{"compound": "2H-S2W", "system": "Pb dopant on a W site", "method": "G0W0@r²SCAN + r²SCAN+rVV10 relaxation energies", "remark": "spin-orbit coupling matters here, and is left out; a lower state may be missing; not converged with the cell's size; not checked against measurements", "transition level above valence band (0/-1) [eV]": 0.32}
{"compound": "4H-CSi", "system": "Cl dopant on a C site, C(h) site, total magnetization 1 μ_B (q = +2) and 0 μ_B (q = +1)", "method": "r2SCAN", "remark": "the spin is unsure; this method missed its lab check", "transition level above valence band (+2/+1) [eV]": 1.78, "transition level below conduction band (+2/+1) [eV]": 0.83}
{"compound": "W on Se's site beside a vacancy of Se in the same plane in free-standing monolayer 2H-WSe2", "method": "rev-vdW-DF2", "remark": "such values missed their lab check", "transition level above valence band (+2/+1) [eV]": -0.64, "transition level below conduction band (+2/+1) [eV]": 2.24, "transition level relative to the vacuum level (+2/+1) [eV]": -5.95, "transition level above valence band (+1/0) [eV]": 0.12, "transition level below conduction band (+1/0) [eV]": 1.47, "transition level relative to the vacuum level (+1/0) [eV]": -5.19}
{"compound": "Si-I", "system": "N interstitial, energetically preferred configuration in each charge state", "method": "DD-r²SCAN", "transition level above valence band (+1/0) [eV]": 0.40, "pressure coefficient of the transition level's height above the valence band (+1/0) [meV/GPa]": -10, "pressure coefficient of the transition level's depth below the conduction band (+1/0) [meV/GPa]": -7, "experimental value": "Si (Fd-3m): defect level below the conduction band 0.142 eV (for N, donor, ion implanted at 625 C, possibly interstitial N)"}
{"compound": "LiNbO3-type LiO3Ta", "system": "Mo dopant on a Ta site", "method": "r²SCAN with HSE06 band edges", "remark": "less sure for a partly filled d or f shell; a charge may not be stable; the host's gap is unsure", "transition level above valence band (+1/0) [eV]": 3.59, "transition level below conduction band (+1/0) [eV]": 1.85, "transition level above valence band (0/-1) [eV]": 3.83, "transition level below conduction band (0/-1) [eV]": 1.61}
{"compound": "2H-MoS2", "space_group": "P63/mmc, #194", "system": "C dopant on a S site", "method": "HSE06", "transition level above valence band (0/-1) [eV]": 0.67, "transition level below conduction band (0/-1) [eV]": 0.77}
{"compound": "wurtzite CdS", "space_group": "P63mc", "system": "interstitial Cu", "method": "DD-RSH-CAM", "remark": "a lower state may be missing; less sure for a partly filled d or f shell; this method missed its lab check", "transition level above valence band (+2/+1) [eV]": 0.36, "transition level below conduction band (+2/+1) [eV]": 2.45}
{"compound": "N_O defect in a-In-Ga-Zn-O with a cation ratio of In:Ga:Zn = 10:1:1", "system": "O site, originally CN = 3 with r(O–In) = 2.07, 2.10, 2.16 Å", "method": "r2SCAN", "remark": "a learned potential made the glass; not checked against measurements, and a related check on crystals missed; one site in one model; in a larger cell the conduction band may take its electrons", "transition level above valence band (+1/-1) [eV]": 1.02}
{"compound": "hexagonal GaN", "system": "Rh dopant on a Ga site, total magnetic moment 1 μB for q = +1 and 2 μB for q = 0", "method": "HSE06", "transition level above valence band (+1/0) [eV]": 1.43, "transition level below conduction band (+1/0) [eV]": 1.78}
{"compound": "zinc-blende GaP", "system": "vacancy on the P sublattice next to a N dopant on a P site, energetically preferred configuration in each charge state", "method": "HSE06", "remark": "not checked against measurements", "transition level above valence band (+1/-1) [eV]": 1.12, "pressure coefficient of the transition level's height above the valence band (+1/-1) [meV/GPa]": -42, "pressure coefficient of the transition level's depth below the conduction band (+1/-1) [meV/GPa]": 22}
{"compound": "O6Pb2TiZr", "space_group": "R3m, #160", "system": "Ce dopant on a Pb site, at the 3a Wyckoff position with 9 O nearest neighbours, average distance 2.77 Å", "method": "r²SCAN with HSE06 band edges", "remark": "less sure for a partly filled d or f shell; the host's gap is unsure; not checked against measurements", "transition level above valence band (+2/+1) [eV]": 1.61, "transition level below conduction band (+2/+1) [eV]": 2.27}
{"compound": "ordered Ga0.125Al0.875N", "space_group": "Cm, #8", "system": "Ru dopant on a Ga site, alloy with an ordered atomic arrangement", "method": "DD-RSH-CAM", "remark": "less sure for a partly filled d or f shell", "transition level above valence band (0/-1) [eV]": 3.64, "transition level below conduction band (0/-1) [eV]": 2.34, "transition level above valence band (-1/-2) [eV]": 4.94, "transition level below conduction band (-1/-2) [eV]": 1.04}
{"compound": "Si2N2O", "space_group": "Cmc21", "system": "vacancy of O, in its lowest form at each charge", "method": "r2SCAN", "remark": "not checked against measurements", "transition level above valence band (+2/0) [eV]": 0.67, "pressure coefficient of the transition level's height above the valence band (+2/0) [meV/GPa]": -37, "pressure coefficient of the transition level's depth below the conduction band (+2/0) [meV/GPa]": 103}
{"compound": "zinc-blende Ge0.5Si0.5", "system": "Ga dopant on a Si site", "method": "r²SCAN with HSE06 band edges + a hydrogenic model with r²SCAN's band mass", "remark": "this method missed its lab check", "transition level above valence band (0/-1) [eV]": 0.03, "transition level below conduction band (0/-1) [eV]": 1.06}
{"compound": "isolated gold adatom on an unsupported 2H-MoSe2 monolayer", "method": "r²SCAN+rVV10", "remark": "such values missed their lab check", "transition level above valence band (+1/0) [eV]": 0.16, "transition level below conduction band (+1/0) [eV]": 1.41, "transition level relative to the vacuum level (+1/0) [eV]": -5.42, "transition level above valence band (0/-1) [eV]": 1.38, "transition level below conduction band (0/-1) [eV]": 0.19, "transition level relative to the vacuum level (0/-1) [eV]": -4.20}
{"compound": "hexagonal La2O3", "space_group": "P-3m1", "system": "Pd on La's site", "method": "DD-RSH-CAM", "remark": "less sure for a partly filled d or f shell; r2SCAN misplaces the host's 4f levels; the host's gap may be too wide", "transition level above valence band (+3/+2) [eV]": 1.65, "transition level below conduction band (+3/+2) [eV]": 4.63, "transition level above valence band (+2/-1) [eV]": 1.95, "transition level below conduction band (+2/-1) [eV]": 4.33}